First-principles data

- Cs₂KInSb₂ (Ibam, No. 72): r2SCAN+rVV10 formation energy -0.64 eV/atom
- PbPdSi(P₂O₇)₂ (P2₁/m, No. 11): r2SCAN formation energy -2.20 eV/atom
- Zr6PtBi (Pm-3): r2SCAN formation energy -0.45 eV/atom
- LiInZrS₄ (Imma, No. 74): r2SCAN formation energy -1.39 eV/atom
- Co₄GaAl₃ (Pmmm, No. 47): r2SCAN formation energy -0.45 eV/atom
- Sc₄Pd₃Al (P4/mmm, No. 123): r2SCAN formation energy -0.80 eV/atom
- K₂ReI₂Cl₄ (I4/mmm, No. 139): r2SCAN+rVV10 formation energy -1.32 eV/atom
- BaPdSeO₆ (P312, No. 149): r2SCAN formation energy -1.29 eV/atom